Calculated properties

r2SCAN run on Ag4 Au1 Ni1 (P4/mmm, No. 123) finished: DOS near EF (about ±0.2 eV) = 0.477 states/eV per atom
WC run on Mo1 Ni1 V2 (P4/mmm, No. 123), external pressure of 6 GPa finished: DOS near EF (about ±0.2 eV) = 1.257 states/eV per atom, mean Fermi velocity ⟨vF⟩ = 2.453 10⁵ m/s
BLYP run on Y2AgCd (P4/mmm), +3.6% biaxial strain in the (001) plane finished: DOS near EF (about ±0.2 eV) = 1.013 states/eV per atom, mean Fermi velocity ⟨vF⟩ = 2.885 10⁵ m/s, direction-averaged in-plane stress σip (positive for tension) = 2.343 GPa
r2SCAN run on Hf2 Pt1 S4 Te2 (P3m1, No. 156), cell parameters taken from Hf2ZrS4Te2 finished: DOS near EF (about ±0.2 eV) = 0.138 states/eV per atom